HSE06 on r2SCAN geometries predicts that a Ga atom (neighbours O at 1.85, 1.85 and 1.90 Å; H at 1.60 Å; nearest metal Zn at 3.05 Å; 1.6 Å from the defect) at an O vacancy holding one H (charge +1; as H on metal; the missing O was bonded to 1 Ga and 2 Zn; nearest metals Ga at 1.7 Å, Zn at 2.2 Å, Zn at 2.3 Å, Ga at 3.2 Å and Ga at 3.4 Å) in InGaZnO4 with an amorphous structure (remark: such values missed their lab check; a learned potential made the glass) has a C_Q (e²qQ/h) of ⁷¹Ga of -13.1 MHz and a quadrupolar asymmetry parameter ηQ of 0.58. LAK on r2SCAN geometries predicts that a Ga atom (bonded to 6 O; to 5 O without the defect; 3.89 Å from the defect) at an O vacancy holding one H (charge -1; as H on metal; the missing O was bonded to 3 Ga; nearest metals Ga at 1.7 Å, Ga at 1.9 Å, Ga at 2.3 Å, Ga at 3.4 Å and Ga at 3.6 Å) in Ga2O3 with an amorphous structure (remark: such values missed their lab check; a learned potential made the glass; metals trap two of the electrons, and in HSE06 such forms are almost never as stable as charge +1) has a C_Q (e²qQ/h) of ⁷¹Ga of 6.2 MHz.